First-principles data

| Compound | Space group | Method | Result |
|---|---|---|---|
| Mg$_2$AgAlTe$_4$ | #121 | revM06 | calculated maximum gap around the Fermi energy 4.316 eV; calculated ε(lowest unoccupied) − ε(highest occupied) 4.316 eV |
| MgScSe$_2$ | #164 | OFR2 | density of states N(E) averaged over approximately E$_F$ ± 0.4 eV 0.365 states/eV per atom |